First-principles data

| compound | case | functional | remark | result |
|---|---|---|---|---|
| amorphous Si3N4 surface with 4.3 NH2 nm⁻² and 4.3 NH nm⁻² | tetrakis(tert-butoxo)hafnium adsorbed on a full inhibitor layer of acetylacetone (enol) (bound by Hacac + NH2* → C5H7O2* + NH3; 3.4 per nm²), less one molecule per cell,, surface cell area 1.16 nm² | transition-state theory on optB88-vdW//r2SCAN+rVV10 | not checked against measurements; crowded by its periodic images; one patch of a glass that a learned potential made; the slab has a lower form; with estimated vibrations | Arrhenius activation energy of molecular desorption at 250 °C 1.72 eV; log10(k_des/s⁻¹) for molecular desorption at 150 °C 3.4; log10(k_des/s⁻¹) for molecular desorption at 250 °C 7.3; log10(k_des/s⁻¹) for molecular desorption at 350 °C 10.0 |
| bare W(110) | bis(cyclopentadienyl)dimethylhafnium adsorbed on a full inhibitor layer of trimethoxy(propyl)silane (bound by Si(nPr)(OMe)3 → SiC5H13O2* + CH2O* + ½ H2; 2.0 per nm²), 1.48 nm² cell | transition-state theory on optB88-vdW//r2SCAN+rVV10 | not checked against measurements; with estimated vibrations | Arrhenius activation energy of molecular desorption at 250 °C 0.91 eV; log10(k_des/s⁻¹) for molecular desorption at 150 °C 6.9; log10(k_des/s⁻¹) for molecular desorption at 250 °C 9.0; log10(k_des/s⁻¹) for molecular desorption at 350 °C 10.4 |
| amorphous SiO2 with a methylated surface, used as a model of SiOCH, having 2.8 Si-CH3 and 1.4 OH per square nanometer | aniline adsorbed, surface cell area 1.45 nm² | transition-state theory on HSE06-D3(BJ)//r2SCAN+rVV10 | not checked against measurements; one patch of a glass that a learned potential made; the slab may have a lower form | Arrhenius activation energy of molecular desorption at 250 °C 0.94 eV; log10(k_des/s⁻¹) for molecular desorption at 150 °C 6.3; log10(k_des/s⁻¹) for molecular desorption at 250 °C 8.5; log10(k_des/s⁻¹) for molecular desorption at 350 °C 9.9; log10(k_des/s⁻¹) for molecular desorption at 450 °C 11.0 |
| pristine (100) surface of TiN | MoOF4 adsorbed, surface cell area 1.16 nm² | transition-state theory on optB88-vdW//r2SCAN+rVV10 | not checked against measurements | Arrhenius activation energy of molecular desorption at 250 °C 4.39 eV; log10(k_des/s⁻¹) for molecular desorption at 150 °C -34.3; log10(k_des/s⁻¹) for molecular desorption at 250 °C -24.3; log10(k_des/s⁻¹) for molecular desorption at 350 °C -17.5; log10(k_des/s⁻¹) for molecular desorption at 450 °C -12.7 |
| Ru (0001), bare | (1-ethyl-1,4-cyclohexadiene)(ethylbenzene)ruthenium adsorbed on a full inhibitor layer of 3-hexyne (bound by hexyne → C6H9* + ½ H2; 3.2 per nm²), surface cell area 1.57 nm² | transition-state theory on r2SCAN+rVV10 | not checked against measurements; with estimated vibrations | Arrhenius activation energy of molecular desorption at 250 °C 0.68 eV; log10 of the pre-exponential factor for molecular desorption in s⁻¹ at 250 °C 19.1; log10(k_des/s⁻¹) for molecular desorption at 150 °C 10.9; log10(k_des/s⁻¹) for molecular desorption at 250 °C 12.5 |
| OH-terminated amorphous Al2O3 (7.2 OH nm⁻²) | aniline adsorbed, surface cell area 1.11 nm² | transition-state theory on HSE06-D3(BJ)//r2SCAN+rVV10 | not checked against measurements; one patch of a glass that a learned potential made; the slab has a lower form | Arrhenius activation energy of molecular desorption at 250 °C 1.37 eV; log10(k_des/s⁻¹) for molecular desorption at 150 °C 1.7; log10(k_des/s⁻¹) for molecular desorption at 250 °C 4.8; log10(k_des/s⁻¹) for molecular desorption at 350 °C 6.9; log10(k_des/s⁻¹) for molecular desorption at 450 °C 8.4 |
| amorphous HfO2 with 6.7 OH per nm² | trimethoxy(propyl)silane adsorbed, 1.19 nm² cell | transition-state theory on ωB97M-V//r2SCAN+rVV10 | not checked against measurements; one patch of a glass that a learned potential made | Arrhenius activation energy of molecular desorption at 250 °C 1.55 eV; log10(k_des/s⁻¹) for molecular desorption at 150 °C 2.2; log10(k_des/s⁻¹) for molecular desorption at 250 °C 5.7; log10(k_des/s⁻¹) for molecular desorption at 350 °C 8.1; log10(k_des/s⁻¹) for molecular desorption at 450 °C 9.8 |
| Co (0001), bare | isopropoxodimethylaluminium adsorbed, surface cell area 0.84 nm² | transition-state theory on rev-vdW-DF2//r2SCAN+rVV10 | this method missed its lab check on desorption | Arrhenius activation energy of molecular desorption at 250 °C 1.50 eV; log10(k_des/s⁻¹) for molecular desorption at 150 °C 0.6; log10(k_des/s⁻¹) for molecular desorption at 250 °C 4.0; log10(k_des/s⁻¹) for molecular desorption at 350 °C 6.3; log10(k_des/s⁻¹) for molecular desorption at 450 °C 8.0 |